Simulation summary

## parallel bilayer of MoSi2N4 in AbBcBbA AbBcBbA stacking, layers pressed together at 2 GPa, registry given from bottom to top, anions as capital letters
HSE06-D3(BJ) on r2SCAN+rVV10 geometries results
remark: not checked against measurements; sensitive to the layer spacing, which this method didn't relax
energy (enthalpy) relative to AbBcBbA BcCaCcB stacking: 128.01 meV per unit cell